Computed values

When Ni_6 cluster on the clean GaN(10-10) surface (lowest in energy among the heaped or upright isomers) is calculated with r2SCAN+rVV10, the shortest Ni-Ni distance within the cluster is 2.25 Å, the shortest distance to a surface N atom is 1.86 Å, the net Bader charge on the cluster is 0.60 e, the net Hirshfeld spin moment on the cluster is 0.1 μB and the adhesion energy against the free cluster frozen in this shape (positive if bound) is 10.03 eV.
When a 4-atom Ni cluster on Ag(111) (lowest flat-lying form) is calculated with r2SCAN+rVV10, the shortest Ni-Ni distance within the cluster is 2.32 Å, the shortest distance to a surface Ag atom is 2.53 Å, the net Bader charge on the cluster is 0.19 e, the net Hirshfeld spin moment on the cluster is 3.9 μB and the adhesion energy against the free cluster frozen in this shape (positive if bound) is 6.13 eV.
We ran r2SCAN+rVV10 on Ni_2/h-BN monolayer (lowest in energy among the heaped or upright isomers) and found that its shortest Ni-Ni distance within the cluster is 2.09 Å, its shortest distance to a surface N atom is 2.24 Å, its net Bader charge on the cluster is 0.06 e, its net Hirshfeld spin moment on the cluster is 2.0 μB and its adhesion energy against the free cluster frozen in this shape (positive if bound) is 1.19 eV.
When a 4-atom Ni cluster on monolayer MoSe2 (lowest flat-lying form) is calculated with r2SCAN+rVV10, the shortest Ni-Ni distance within the cluster is 2.34 Å, the shortest distance to a surface Se atom is 2.13 Å, the net Bader charge on the cluster is 0.71 e, the net Hirshfeld spin moment on the cluster is 0.0 μB and the adhesion energy against the free cluster frozen in this shape (positive if bound) is 7.17 eV.